interstitial O in amorphous InGaZnO4 (cooled at 270 K/ps), charge 0, as a peroxide ion, with O bonded to Zn at 2.02 Å, Ga at 2.06 Å, and O bonded to Ga at 1.98 Å, Zn at 2.03 Å
functional: DFT-r2SCAN
remark: a learned potential made the glass
bond distance R_O–O: 1.503 Å
highest harmonic LVM wavenumber of the defect in a rigid host: 829 cm⁻¹
average Bader charge of those O atoms: -0.72 e